First-principles data

1. the aqueous cleavage of the Si-O bond of Si(CH=CH2)(OH)2-OSiH3 (a cluster model of a low-k film or a silane's monolayer) by H3PO4, 3 further explicit waters, etchant at 1 mol/L, associative path: ωB97M-V/C-PCM//B3LYP-D4 (remark: this method missed its lab check) Gibbs energy barrier at 25 °C (largest rise from the reactants or any minimum reached first) 83.1 kJ/mol, log10 of the Eyring rate per bond in s⁻¹ (25 °C, 1 mol/L of etchant) -1.8
2. aqueous oxidation of the Si-H bond of Si(OH)-H on an edge of a ten-atom cage cut from silicon and capped with H, as on a (100) face (a cluster model of silicon) by peracetic acid, 3 additional explicit water molecules, 1 M etchant, stepwise oxidation: LC-ωPBE-D3(BJ)/SMD//B3LYP-D4 (remark: this method missed its lab check) Gibbs energy barrier at 25 °C (largest rise from the reactants or any minimum reached first) 111.4 kJ/mol, log10 of the Eyring rate per bond in s⁻¹ (25 °C, 1 mol/L of etchant) -6.7
3. aqueous cleavage of the Si-H bond of Si-H at a corner of a ten-atom cage cut from silicon and capped with H, as on a (111) face (a cluster model of silicon) by F⁻, 3 additional explicit water molecules, 1 M etchant, associative mechanism: r²SCAN-D4/SMD//B3LYP-D4 (remark: this method missed its lab check) Gibbs energy barrier at 25 °C (largest rise from the reactants or any minimum reached first) 130.1 kJ/mol, log10 of the Eyring rate per bond in s⁻¹ (25 °C, 1 mol/L of etchant) -10.0
4. water-induced Si–O bond scission in aqueous Si(OH)F$_{2}$-OSiH$_{3}$ (a molecular model of SiO$_{2}$), associative pathway in pure water, 3 extra explicit H2O: ωB97M-V/SMD//B3LYP-D4 (remark: this method missed its lab check) Gibbs energy barrier at 25 °C (largest rise from the reactants or any minimum reached first) 41.1 kJ/mol, log10 of the Eyring rate per bond in s⁻¹ (25 °C, in pure water) 5.6
5. reaction of HF with Si(OSiH$_{3}$)F$_{2}$–OSiH$_{3}$ (model compound for SiO$_{2}$) that cleaves the Si–O linkage in aqueous solution, no further explicit waters, etchant at 1 mol/L, an alternative to the lowest path found, associative path: DLPNO-CCSD(T)/CBS//B3LYP-D4 plus ωB97M-V/SMD solvation (remark: this method missed its lab check) Gibbs energy barrier at 25 °C (largest rise from the reactants or any minimum reached first) 121.0 kJ/mol
6. aqueous-phase oxidation of the germanium–hydrogen bond of Ge(GeH$_{3}$)F$_{2}$-H, a cluster representing germanium, by peroxyacetic acid, oxidation in a single elementary step, 1 molar etchant, 3 more waters included explicitly: ωB97M-V/SMD//B3LYP-D4 (remark: this method missed its lab check; B3LYP-D4 and ωB97M-V disagree, so the saddle may be misplaced; probably too high, as this functional overestimates saddles with a long O-O bond; ωB97M-V's barriers for Ge and SiGe are far above those from measured etch rates) Gibbs energy barrier at 25 °C (largest rise from the reactants or any minimum reached first) 138.7 kJ/mol, log10 of the Eyring rate per bond in s⁻¹ (25 °C, 1 mol/L of etchant) -11.5, log10 of the second-order Eyring rate constant per bond in L mol⁻¹ s⁻¹ (25 °C, dilute limit) -11.5
7. reaction of HF with Sn(OH)$_{3}$–OSn(OH)$_{3}$ (model compound for SnO$_{2}$) that cleaves the Sn–O linkage in aqueous solution, 4 extra explicit H2O, [etchant] = 1 M, incoming ligand coordinates to the metal first: ωB97M-V/C-PCM//B3LYP-D4 (remark: this method missed its lab check; the metal has fewer neighbors than in many solids, so may react far more easily than its film; the metal may hold too few waters; ωB97M-V's barriers on metals are below measured ones; forms with a further bridge, which can be much lower, were left out) Gibbs energy barrier at 25 °C (largest rise from the reactants or any minimum reached first) 62.8 kJ/mol, log10 of the Eyring rate per bond in s⁻¹ (25 °C, 1 mol/L of etchant) 1.8
8. Si-Si oxidation step for SiGe in aqueous H$_{2}$O$_{2}$ (cluster model: SiH$_{2}$(OH)-Si(SiH$_{3}$)(GeH$_{3}$)$_{2}$), 3 additional explicit water molecules, 1 M etchant, stepwise oxidation: ωB97M-V/C-PCM//B3LYP-D4 (remark: this method missed its lab check) Gibbs energy barrier at 25 °C (largest rise from the reactants or any minimum reached first) 90.5 kJ/mol, log10 of the Eyring rate per bond in s⁻¹ (25 °C, 1 mol/L of etchant) -3.1